First-principles data

crystal & symmetry & method & remark & mean electron effective mass [electron masses] \\
\hline
CdGe$_2$ZnO$_4$ & #6 & SCAN+rVV10 & - & 0.60 \\
magnesium gold gallium selenide (Mg$_2$AuGaSe$_4$) & #121 & DFT (PBEsol) & - & 0.10 \\
Al$_2$B$_4$N$_5$As & #146 & DFT-LDA & - & 1.23 \\
sodium rubidium sulfide (NaRbS) & #131 & PBEsol+D3 & - & 0.31 \\
Ca4TaNbN6 & C2 & HISS & - & 0.41 \\
cesium lanthanum molybdenum oxide (CsLaMo$_2$O$_8$) & #164 & DFT (PBEsol) & - & 1.35 \\
MgTiN2 & Pmmn & EV93 & doubtful & 0.41 \\
beryllium zinc sulfide (BeZn$_2$S$_3$) & #156 & GLLB-SC & - & 0.24 \\
ordered Sr$_{0.8}$Ba$_{0.2}$S & #139 & DFT (PBEsol) & - & 0.43 \\
ordered AlP$_{0.4}$As$_{0.6}$ & #8 & r2SCAN meta-GGA & doubtful & 0.32 \\
calcium tin telluride (CaSn$_5$Te$_6$) & #12 & DFT (PBEsol) & - & 0.12 \\
sodium barium mercury antimonide (NaBaHgSb) & #216 & r2SCAN meta-GGA & - & 0.21 \\
CdMgZnTe3 & Cc & TASK & - & 0.19 \\
ordered BeSe$_{0.5}$Te$_{0.5}$ & #122 & DFT (PBEsol) & doubtful & 0.34 \\
zinc cadmium tin oxide (ZnCdSn$_3$O$_8$) & #8 & DFT (PBEsol) & - & 0.22 \\
GeTiO$_3$ & #11 & HLE17 & doubtful & 1.89 \\
RaSnCl$_5$F & #8 & DFT (PBEsol) & - & 0.46 \\
double perovskite La$_2$FeCoO$_6$ & #148 & r2SCAN+rVV10 & doubtful & 1.04 \\
Cs$_4$Au$_4$Se$_2$TeS & #44 & HISS & - & 0.41 \\
YAuSSe & Cmm2 & r2SCAN+SOC & - & 0.26 \\
Cs$_2$TeCl$_2$Br$_4$ & #139 & HSE06 hybrid DFT & - & 0.54 \\
Cs$_2$GeF$_6$ & #225 & GLLB-SC & - & 0.90 \\
Hg$_2$C$_2$P$_3$N & #4 & r2SCAN+rVV10 & - & 0.45 \\
Cs$_2$CaI$_2$Cl$_2$ & #139 & DFT-LDA & - & 0.40 \\
Sr2AuAs & R-3m & DFT (PBEsol) & - & 0.20 \\
Li$_2$CaMgBr$_5$Cl & #1 & optB88-vdW & - & 0.36 \\
francium yttrium selenide (FrYSe$_2$) & #166 & HSE06 hybrid DFT & - & 0.45 \\
Be$_4$MgSe$_4$Te & #44 & mBEEF & - & 0.43 \\
lithium hafnium sulfide (Li$_4$HfS$_4$) & #121 & PBEsol+SOC & - & 0.69 \\
potassium iridium selenide (KIrSe$_2$) & #164 & r2SCAN meta-GGA & - & 0.38 \\
Pb$_2$TeBr$_2$ & #166 & r2SCAN+rVV10 & - & 0.24 \\
barium lanthanum zirconium oxide (BaLa$_2$ZrO$_6$) & #146 & WC & - & 0.58 \\